Simulation summary

KCuS (space group Pnma), Pb substituting for Cu, 1 in 8 by r²SCAN+rVV10 (remark: doubtful: it includes the strain energy of another functional's geometry) → substitution energy E_sub 0.98 eV
rock-salt TaC, Bi-for-Ta substitution, 1 in 27 by PET-MAD-S 1.6 (machine-learned potential) → substitution energy E_sub 7.00 eV
ordered Sn0.1Ge0.9 (space group I-4m2, tetragonal), Bi-for-Sn substitution, 1 in 5 by DFT-r2SCAN → substitution energy E_sub 1.12 eV
Pd7SnP2Te2 (space group I4/mmm, tetragonal), As-for-Te substitution, 1 in 4 by AM05 (remark: doubtful: it includes the strain energy of another functional's geometry) → substitution energy E_sub 0.57 eV
Y2NbIr3 (space group P6_3/mmc, hexagonal), Sc-for-Y substitution, 1 in 12 by PET-OMat-S (machine-learned potential) → substitution energy E_sub 0.05 eV
Si2C (space group I4_1/amd, tetragonal), Ge-for-C substitution, 1 in 10 by LDA+SOC → substitution energy E_sub 0.75 eV
InAlSb2 (space group R3m), Zn substituting for Al (site 2 of 2), 1 in 8 by DFT-HSE06 → substitution energy E_sub 0.71 eV
Ga2Al3BAs6 (space group Cm, monoclinic), Zn-for-Al substitution (site 3 of 3), 1 in 18 by DFT-PBEsol → substitution energy E_sub 0.86 eV
D019 Ni3In, Zr-for-In substitution, 1 in 6 by DFT-r2SCAN → substitution energy E_sub -1.26 eV
NaAlPb2O6 (space group R3, rhombohedral), Li-for-Na substitution, 1 in 4 by AM05 (remark: doubtful: it includes the strain energy of another functional's geometry) → substitution energy E_sub -0.59 eV
AgInSe2 (space group R-3m, rhombohedral), P-for-In substitution, 1 in 7 by DFT-r2SCAN → substitution energy E_sub 1.84 eV
Cr2Rh (space group Fd-3m), Mn substituting for Cr, 1 in 16 by DFT-r2SCAN → substitution energy E_sub 0.16 eV
ordered Cd0.125Zn0.875Te (space group Cm, monoclinic), Cu-for-Zn substitution (site 6 of 7), 1 in 21 by DFT-HSE06 (remark: doubtful: it includes the strain energy of another functional's geometry) → substitution energy E_sub 1.50 eV
Mg2InAl3O8 (space group C2/m), Si substituting for Al (4-fold site), 1 in 6 by DFT-PBEsol → substitution energy E_sub 2.92 eV
β-InSe (space group P63/mmc), Cd substituting for In, 1 in 16 by r²SCAN+rVV10 (remark: doubtful) → substitution energy E_sub 0.88 eV
BaPtZn3 (space group I4mm, tetragonal), Ag-for-Zn substitution (5-fold site), 1 in 15 by PET-OMAD-S (machine-learned potential) → substitution energy E_sub 0.07 eV
MgAgAs-type TiPtGe, Ta-for-Ge substitution, 1 in 8 by AM05 (remark: doubtful: it includes the strain energy of another functional's geometry) → substitution energy E_sub 3.61 eV
Ca2Rh3Pt (space group R-3m, rhombohedral), Mg-for-Ca substitution, 1 in 8 by DFT-PBEsol → substitution energy E_sub 0.72 eV
Sb2Se2Te (space group R3m, rhombohedral), Ir-for-Sb substitution (next to 6 Se), 1 in 14 by r²SCAN+rVV10 → substitution energy E_sub 0.53 eV
Bi2Sb2STe5 (space group Cm, monoclinic), I-for-Te substitution (site 5 of 5), 1 in 15 by PET-OMat-S (machine-learned potential) (remark: doubtful: it includes the strain energy of another functional's geometry) → substitution energy E_sub -0.14 eV
MnCu2Ga (space group P4/mmm, tetragonal), Pb-for-Ga substitution, 1 in 8 by r²SCAN+rVV10 → substitution energy E_sub 1.59 eV
Mo2SSeTe2, Bi substituting for Se in a sheet, 1 in 6 by DFT-PBEsol → substitution energy E_sub 2.16 eV
Pt7Ag5 (space group Cm, monoclinic), Fe-for-Pt substitution (site 5 of 7), 1 in 21 by DFT-PBEsol → substitution energy E_sub -0.10 eV
TiO2(B) (space group C2/m, monoclinic), Er-for-Ti substitution (6-fold site), 1 in 12 by DFT-PBEsol → substitution energy E_sub 1.94 eV
monoclinic Sc2O3, P-for-O substitution (site 3 of 5), 1 in 27 by r²SCAN+rVV10 → substitution energy E_sub 8.19 eV
skutterudite SrPt4Ge12, Si-for-Ge substitution, 1 in 24 by N12 (remark: doubtful: it includes the strain energy of another functional's geometry) → substitution energy E_sub -0.05 eV
TaNbWMo (space group Cmm2), Zr substituting for Ta, 1 in 9 by SCAN+rVV10 (remark: doubtful: it includes the strain energy of another functional's geometry) → substitution energy E_sub 0.78 eV
Zr2WGe2 (space group P4/mbm, tetragonal), Hf-for-Zr substitution, 1 in 12 by mBEEF (remark: doubtful: it includes the strain energy of another functional's geometry) → substitution energy E_sub 0.23 eV
CoNi (space group I41/amd), Ir substituting for Co, 1 in 16 by DFT-r2SCAN → substitution energy E_sub 0.02 eV
Y3Cu3Sb4 (space group I-43d, cubic), S-for-Sb substitution, 1 in 16 by DFT-PBEsol (remark: doubtful) → substitution energy E_sub -0.07 eV
layered perovskite Sr2RuO4 (space group I4/mmm, tetragonal), P-for-O substitution (next to 1 Ru), 1 in 20 by r²SCAN+rVV10 → substitution energy E_sub 5.58 eV
GaAl3N2P2 (space group P3m1, trigonal), In-for-Ga substitution, 1 in 4 by DFT-PBEsol → substitution energy E_sub 0.56 eV